Calculated properties

Compound	Symmetry	Case	Theory	Mean B–C bond length (3 bonds, defect B atom nearest to C) [angstrom]	Mean B–Si bond length (3 bonds, defect B atom nearest to Si) [angstrom]
3C-SiC	F-43m	B on C's site next to B on Si's site, 3C polytype, charge 0, C3v symmetry	PBEsol at r2SCAN's lattice	1.638	1.931